DFT results

1. Eu(BF4)2 [C2/m]: r²SCAN formation energy per atom -3.42 eV per atom
2. KHg2AuCl8 [P-1]: r²SCAN+rVV10 formation energy per atom -0.96 eV per atom
3. Ac2Mn2O3Se2 [I4/mmm]: r²SCAN formation energy per atom -2.53 eV per atom
4. ScFe6Zn6 [Immm]: r²SCAN formation energy per atom -0.01 eV per atom
5. Sc4RhPd2Zn [R-3m]: r²SCAN formation energy per atom -0.81 eV per atom
6. Hf2PdAl3 [P6_3/mmc]: r²SCAN formation energy per atom -0.68 eV per atom
7. SrCu2Ga3 [P6/mmm]: r²SCAN formation energy per atom -0.33 eV per atom
8. SrAg2In4 [Pnma]: r²SCAN formation energy per atom -0.30 eV per atom
9. Ba3B2S6 [C2/m]: r²SCAN+rVV10 formation energy per atom -1.62 eV per atom
10. NaBaPdF6 [C2]: r²SCAN formation energy per atom -2.72 eV per atom
11. Tl2RaBr8 [C2/m]: r²SCAN+rVV10 formation energy per atom -1.05 eV per atom
12. Ba2Mg5Zn5 [Pmmm]: r²SCAN formation energy per atom -0.15 eV per atom